Simulation summary

* dipotassium telluride in Fm-3m, -2% (001) biaxial strain: PBE+D3 CBM effective mass 0.30 m_e
* In2ScAlN4 in R3m: DFT-PBEsol ρ_calc 6.647 g cm⁻³, mean NN distance 2.210 Å, lattice parameter a 3.163 Å, c 30.93 Å, Al-site bond length averaged over the 6 nearest neighbours 2.136 Å